Simulation summary

clean Rh(111), surface Rh atom (bonded to 9 Rh, and to N of the adsorbate; 0.1 Å above the adsorbate-free surface's top heavy atom; one of 2 alike) beside the adsorbed product of the step SiMe3* → SiMe2* + Me* (earlier: SiMe3(NMe2) dissociates at its bond to NMe2), at a coverage of 1.01/nm² by RPBE ΔSCF on r2SCAN+rVV10 geometries (remark: its lab check passed, but had no case like this; the product may have lower forms) -> core-level Rh 3d5/2 binding energy (from the Fermi level, calibrated to one measured line) 307.11 eV, core-level Rh 3d5/2 binding-energy shift (relative to the substrate's own line) -0.11 eV
carbon (Fd-3m), Mg substitutional (MgC), spin magnetic moments of 1 and 0 μB in charge states -1 and -2, respectively by HSE06 hybrid DFT (remark: such values missed their lab check) -> emission width at 0 K (electron capture at charge -1) 0.29 eV, emission width at 0 K (hole capture at charge -2) 0.27 eV
elemental silicon, Si self-interstitial next to a B substitutional (Si_i–B_Si), spin magnetic moments of 0 and 1 μB in charge states +1 and 0, respectively by HISS + one-dimensional multiphonon theory with HSE06 coupling (remark: one charge is never the lowest (negative U); the carrier changes its orbital on the way; from an extrapolated curve; other routes probably dominate; such values missed their lab check badly, and real capture can be far faster) -> direct multiphonon capture cross-section at 300 K (electron capture at charge +1) 2.2e-15 cm²
amorphous InGaZnO_x (In/Ga/Zn molar ratio 3/1/1), O atom (bonded to 2 In and 1 Zn; 3.80 Å from the defect) at an O vacancy (charge +2; the missing O was bonded to 2 In and 1 Ga; nearest metals Ga at 1.7 Å, In at 2.1 Å, In at 2.3 Å, In at 3.2 Å and Ga at 3.3 Å) by r2SCAN meta-GGA (remark: such values missed their lab check; a learned potential made the glass) -> quadrupole coupling C_Q of ¹⁷O 5.01 MHz, field-gradient asymmetry η 0.88
amorphous In-Ga-Zn oxide (In:Ga:Zn = 1:2:1), O atom (bonded to 2 In and 1 Ga; 2.96 Å from the defect) at interstitial H (charge -1; as H on metal; nearest metals In at 1.7 Å, Ga at 1.8 Å, Ga at 2.5 Å, Zn at 3.1 Å and Ga at 3.4 Å) by r2SCAN meta-GGA (remark: not checked against measurements; a learned potential made the glass; usually not the lowest form at this charge; includes a lasting rearrangement of the glass; without the cell's charged background, about 0.2 eV higher per unit of positive charge; with the core hole its sign may differ) -> initial-state O 1s binding-energy shift (relative to its element's mean in the defect-free film) -0.37 eV, initial-state O 1s binding-energy shift (relative to the same atom without the defect) 0.11 eV
rutile titanium(IV) oxide (P4_2/mnm), Pd substituting for Ti (PdTi), charge -2, spin 1, about D2h symmetry, nucleus: O with 3 Ti at 1.95 to 1.96 Å, 4.55 Å from the atom with the most spin, mean of 2 alike by HSE06 hybrid DFT -> principal ¹⁷O hyperfine value (smallest in size) -0.29 MHz, principal ¹⁷O hyperfine value (middle in size) -0.47 MHz, principal ¹⁷O hyperfine value (largest in size) -1.63 MHz, core-polarization part of the isotropic ¹⁷O hyperfine coupling -0.01 MHz
amorphous InGaZnO_x (In/Ga/Zn molar ratio 2/1/3), O atom (bonded to 3 In and 1 Zn; 2.91 Å from the defect) at an O vacancy holding one H (charge +1; as H on metal; the missing O was bonded to 3 In; nearest metals In at 2.1 Å, In at 2.2 Å, In at 2.6 Å, Ga at 2.7 Å and Ga at 3.2 Å) by HSE06 on r2SCAN geometries (remark: such values missed their lab check; a learned potential made the glass) -> quadrupole coupling C_Q of ¹⁷O 2.41 MHz
CH2CO on the Ni/Si-terminated NiSi(010) surface (b < a < c setting) by RPBE//rev-vdW-DF2 (remark: the same calculation in rev-vdW-DF2 missed its lab check on binding energies) -> harmonic free energy of adsorption at 10 Pa (200 °C) -0.23 eV, harmonic free energy of adsorption at 10 Pa (300 °C) 0.06 eV, harmonic free energy of adsorption at 10 Pa (400 °C) 0.34 eV